Calculated properties

Within DFT (r2SCAN), an O atom (neighbours Ga at 2.04 Å (which has 5 O), Zn at 2.10 Å (5 O), In at 2.25 Å (5 O), In at 2.29 Å (5 O); 3.76 Å from the defect) at an O vacancy holding one H (charge -1; as H on metal; the missing O was bonded to 2 In and 2 Zn; nearest metals Zn at 1.9 Å, In at 2.0 Å, In at 2.5 Å, Zn at 2.8 Å and In at 3.5 Å) in a-InGaZnO$_{4}$ cooled at a rate of 270 × 10¹² K/s (remark: such values missed their lab check; a learned potential made the glass; metals trap two of the electrons, and in HSE06 such forms are almost never as stable as charge +1; includes a lasting rearrangement of the glass) is found to have a ¹⁷O quadrupolar coupling constant C_Q of -2.42 MHz and a quadrupole asymmetry parameter η of 0.26.